Calculated properties

1. AuCu<sub>2</sub>Sn(100) surface (space group Ama2), 6.7 Å thick film: PW91 (remark: doubtful: it includes the strain energy of another functional's geometry) surface energy per unit area 1.0 J m-2
2. GaAl<sub>2</sub>P<sub>3</sub>(11-20) surface (space group P3m1), 3.8 Å thick film: PET-OMAD-S (machine-learned potential) surface energy per unit area 0.8 J m-2
3. GaP (space group R-3m), (0001) surface, 6.3 Å film: LDA surface energy per unit area 1.1 J m-2 [measured: GaP (zinc-blende, F-43m): surface energy = 1.9 J/m² ((110) face)]
4. Pb<sub>2</sub>SnSe<sub>3</sub>(11-20) surface (space group P-3m1), 4.3 Å thick film: PET-MAD-S 1.6 (machine-learned potential) surface energy per unit area 0.2 J m-2
5. CoAg (space group R-3m), (10-10) surface, 6.3 Å film: EAM (force field) surface energy per unit area 1.2 J m-2
6. TiCrC<sub>2</sub>(10-10) surface (space group R-3m), 5.1 Å thick film: PBE (remark: doubtful) surface energy per unit area 3.0 J m-2
7. TlTaS<sub>3</sub>(010) surface (space group Pnma), 6.9 Å thick film: rev-vdW-DF2 (remark: doubtful: it includes the strain energy of another functional's geometry) surface energy per unit area 0.4 J m-2
8. TaN (space group P-62m), (10-10) surface, 7.5 Å film: PBEsol surface energy per unit area 3.0 J m-2